Q: What does HSE give for a (001)-oriented surface of baryte (barium sulfate) (10.7-Å-thick slab)?
A: The surface energy γ is 0.34 J/m^2.

Q: What does r²SCAN give for a silver dopant on a palladium site (site 1 of 5) in MgVPd14 (P4/mmm, tetragonal) (1/28 substitution)?
A: The DOS within ~0.4 eV of EF is 1.084 states/eV per atom, the near-EF spin polarization is 19.63 % and the maximum site-projected spin moment is 1.703 μB.

Task: estimate the r²SCAN+rVV10 result for a gold dopant on a zinc site (site 4 of 5) in Sr2PtZn7 (C222, orthorhombic) (1/21 substitution).
Answer: DOS within ~0.4 eV of EF 0.437 states/eV per atom

Q: What does HSE give for a lead dopant on an aluminum site in ZnAlSiN3 (P1, triclinic) (1/6 substitution) (remark: doubtful: it includes the strain energy of another functional's geometry)?
A: The substitution energy E_sub is 7.35 eV.

Task: estimate the PET-MAD-S 1.6 (machine-learned potential) result for ZrIr2In (I4/mmm, tetragonal).
Answer: elastic stiffness constant C44 96.91 GPa, ν (Hill average) 0.300, speed of sound (longitudinal, polycrystalline) 4.710 km s⁻¹, polycrystalline shear wave velocity 2.516 km s⁻¹ and Debye temperature ΘD from the average sound velocity 324.6 K

Task: estimate the LDA result for the (10-11) surface of PdTl2F6 (P-3m1) (10.4 Å film).
Answer: conduction band minimum below the vacuum level 6.28 eV

Q: What does MACE-MPA-0 (machine-learned potential) give for BaSrCu2Ge6 (Amm2)?
A: The polycrystalline shear wave velocity is 1.832 km s⁻¹ and the Debye temperature ΘD from the average sound velocity is 220.2 K.

Task: estimate the GGA-PBEsol result for BaSc2Ni9 (R-3m, rhombohedral).
Answer: DOS within ~0.4 eV of EF 1.070 states/eV per atom, near-EF spin polarization -3.58 %, Voigt–Reuss–Hill shear modulus 52.35 GPa, Young's modulus (Voigt–Reuss–Hill average) 139.9 GPa, elastic stiffness constant C11 210.1 GPa and elastic stiffness constant C12 112.9 GPa